Calculated properties

Compound	Symmetry	Method	Nearest-neighbour bond length d(Co–P) [Å]	Nearest-neighbour bond length d(Y–P) [Å]
YCo5P3	#63	r²SCAN	2.11	3.00